Simulation summary

- Mn$_{4}$SiB$_{4}$ (071) in Immm, orthorhombic: DFT (r2SCAN) work function Φ 4.56 eV
- HfSc$_{2}$N$_{3}$ (150) in Immm, orthorhombic: DFT (r2SCAN) work function Φ 1.77 eV
- Pt$_{3}$Ge (301) in I4/mcm, tetragonal: DFT (r2SCAN) work function Φ 5.02 eV
- Tc$_{2}$Mo$_{2}$Ti$_{3}$ (131) in Cmcm, orthorhombic: DFT (r2SCAN) work function Φ 4.24 eV